crystal & symmetry & functional & resistivity times mean free path along worst axis [×10⁻¹⁶ Ω m²] \\
\hline
Ba2Cu5Zn5 & Pmmm & DFT-r2SCAN & 19.3 \\
Nb4MoRh & P2/m & DFT-r2SCAN & 14.3 \\
La4PtAl & P21/m & DFT-r2SCAN & 24.4 \\
CoRh4Ge2 & R-3m & DFT-r2SCAN & 42.2 \\
NaAlGe & P4/nmm & DFT-r2SCAN & 912 \\
Ba12Pd5O2 & C2/m & DFT-r2SCAN & 155 \\
BaCu2Bi2 & P4/nmm & r2SCAN+rVV10 & 62.9 \\
Zr2Ru3Ga2 & C2/m & DFT-r2SCAN & 28.9 \\